Simulation summary

Crystal; Space group; Case; Theory; Minimum optical phonon frequency ω_min at the Γ point (imaginary modes negative) [cm⁻¹]
ordered PbS₀.₅Se₀.₅; -; sheet; DFT (PBEsol); 17.55
Al₂YLaO₆; I4̄2m; -; SevenNet-0 (machine-learned potential); -117.0
lutetium orthoniobate (LuNbO₄); P4̄m2; -; DFT (PBEsol); -175.2
Ta3VS10; Cm; -; PET-MAD-S 1.6 (machine-learned potential); -44.46